intermetallic NbVAl$_{2}$ [P4/mmm] by HSE06 → density of states within about 0.4 eV of the Fermi level 0.458 states/eV per atom
intermetallic Y$_{3}$RhIn$_{2}$Al$_{3}$ [P31m] by HSE06 → density of states within about 0.4 eV of the Fermi level 0.308 states/eV per atom
NbMo2Pt [P42/mmc], neutral Nb vacancy, 32-atom cell by HSE06 → density of states within about 0.4 eV of the Fermi level 0.799 states/eV per atom
scandium phosphide Sc$_{3}$P [Pnma], Mg dopant on a Sc site (3-fold site), sublattice concentration 1/24 by r2SCAN → density of states within about 0.4 eV of the Fermi level 0.899 states/eV per atom
platinum indium phosphide Pt$_{4}$InP [P4/mmm], neutral P-on-In antisite, calculated in a cell of 24 atoms by TM → density of states within about 0.4 eV of the Fermi level 0.347 states/eV per atom
iron nickel boride Fe$_{3}$Ni$_{20}$B$_{6}$ [Fm$\bar{3}$m], neutral O at an interstitial site, calculated in a cell of 29 atoms by LDA → density of states within about 0.4 eV of the Fermi level 0.848 states/eV per atom, spin polarisation near the Fermi level -12.69 %, net spin moment of the cell 10.87 μB, largest spin moment on one atom 2.757 μB
intermetallic Y$_{2}$Rh$_{3}$Cu [R$\bar{3}$m], Au dopant on a Cu site, sublattice concentration 1/4 by optB88-vdW → density of states within about 0.4 eV of the Fermi level 0.743 states/eV per atom
LaYSbTe [R3m], neutral Y vacancy, 28-atom cell by r2SCAN → density of states within about 0.4 eV of the Fermi level 0.347 states/eV per atom
fluorite-type In$_{2}$Pt, Hg dopant on an In site, sublattice concentration 1/16 by r2SCAN → density of states within about 0.4 eV of the Fermi level 0.389 states/eV per atom
intermetallic YZn$_{12}$ [C2/m] by HISS → density of states within about 0.4 eV of the Fermi level 0.177 states/eV per atom
intermetallic HfZrIr$_{4}$Zn$_{2}$ [P4/mmm], neutral Ir-site vacancy, calculated in a cell of 32 atoms by r2SCAN → density of states within about 0.4 eV of the Fermi level 0.247 states/eV per atom
intermetallic Pt$_{3}$NiCuAl$_{3}$ [R3], Pd dopant on a Ni site, sublattice concentration 1/4 by LDA → density of states within about 0.4 eV of the Fermi level 0.412 states/eV per atom
calcium bismuth sulfide Ca$_{8}$Bi$_{5}$S [I$\bar{4}$], Pb dopant on a Bi site (site 1 of 2), sublattice concentration 1/10 by LDA → density of states within about 0.4 eV of the Fermi level 0.366 states/eV per atom
calcium tin nitride Ca$_{4}$Sn$_{2}$N [I4$_{1}$/amd], P dopant on a N site, sublattice concentration 1/4 by HSE06 → density of states within about 0.4 eV of the Fermi level 0.399 states/eV per atom
Sc3Cu2Zn [P4/mmm], Hg substituting for Zn, 1 in 4 by r2SCAN → density of states within about 0.4 eV of the Fermi level 0.693 states/eV per atom
ScRhGa5 [P4/mmm], neutral Rh vacancy, 28-atom cell by r2SCAN → density of states within about 0.4 eV of the Fermi level 0.322 states/eV per atom
intermetallic Ti$_{2}$Cu$_{3}$Al [P6$_{3}$/mmc] by PBEsol → density of states within about 0.4 eV of the Fermi level 0.914 states/eV per atom, spin polarisation near the Fermi level 20.49 %, shear modulus (Hill average) 71.54 GPa, Young's modulus (Hill average) 184.0 GPa, elastic constant C11 249.7 GPa, elastic constant C12 94.53 GPa
Yb2MnS4 [I41/amd], O substituting for S, 1 in 16 by r2SCAN (remark: 4f moments left out) → density of states within about 0.4 eV of the Fermi level 0.000 states/eV per atom, net spin moment of the cell 20 μB, largest spin moment on one atom 4.452 μB
ZrHf$_{3}$C$_{2}$N$_{2}$ [R3m], neutral Hf-site vacancy (site 3 of 3), calculated in a cell of 32 atoms by HSE06 → density of states within about 0.4 eV of the Fermi level 0.140 states/eV per atom
intermetallic Ta$_{2}$Ru$_{5}$Rh [Amm2] by HSEsol → density of states within about 0.4 eV of the Fermi level 0.713 states/eV per atom, energy of mixing from TaRh3 and TaRu3 in the P63/mmc structure -12.02 meV/atom
intermetallic CaMg$_{2}$Pd$_{9}$ [P4/mmm], neutral Pd-site vacancy (site 2 of 4), calculated in a cell of 24 atoms by PBEsol → density of states within about 0.4 eV of the Fermi level 0.774 states/eV per atom
intermetallic Ag$_{2}$Al [Cm], neutral Ag-site vacancy (site 1 of 4), calculated in a cell of 36 atoms by r2SCAN → density of states within about 0.4 eV of the Fermi level 0.268 states/eV per atom
Ge2Si5C5Sn2 [R3m], Al substituting for Ge (site 2 of 2), 1 in 6 by rev-vdW-DF2 → density of states within about 0.4 eV of the Fermi level 0.138 states/eV per atom
Au7AgSn2Sb2 [C2/m] by BEEF-vdW → density of states within about 0.4 eV of the Fermi level 0.394 states/eV per atom
ScZrPd6 [P4/mmm], neutral Zr vacancy, 32-atom cell by mTASK (remark: doubtful) → density of states within about 0.4 eV of the Fermi level 0.606 states/eV per atom
TaNb4VN6 [R3], Fe substituting for V, 1 in 4 by r2SCAN → density of states within about 0.4 eV of the Fermi level 0.209 states/eV per atom, spin polarisation near the Fermi level 2.24 %, net spin moment of the cell 2.65 μB, largest spin moment on one atom 3.180 μB
intermetallic LaPt$_{3}$Sn [P2], Al dopant on a Sn site, sublattice concentration 1/6 by PBEsol (remark: doubtful: it relaxed to a cell whose proportions differ from the given one's by over 8%) → density of states within about 0.4 eV of the Fermi level 0.410 states/eV per atom
TiPd8 [I4/mmm], neutral Pd vacancy (next to 10 Pd and 2 Ti), 27-atom cell by r2SCAN → density of states within about 0.4 eV of the Fermi level 0.813 states/eV per atom
intermetallic CrAl$_{5}$ [C2/c] by HSE06 → density of states within about 0.4 eV of the Fermi level 0.278 states/eV per atom
In$_{3}$AgPdIrY$_{3}$ [P3], Mg dopant on an In site, sublattice concentration 1/9 by HSE06 → density of states within about 0.4 eV of the Fermi level 0.429 states/eV per atom
hafnium gallium nitride Hf$_{5}$Ga$_{2}$N$_{3}$ [R$\bar{3}$m], neutral Ga-site vacancy, calculated in a cell of 40 atoms by BEEF-vdW → density of states within about 0.4 eV of the Fermi level 0.413 states/eV per atom
intermetallic Mg$_{4}$Rh$_{2}$AuCu [R$\bar{3}$m], neutral Cu-site vacancy, calculated in a cell of 32 atoms by r2SCAN → density of states within about 0.4 eV of the Fermi level 0.351 states/eV per atom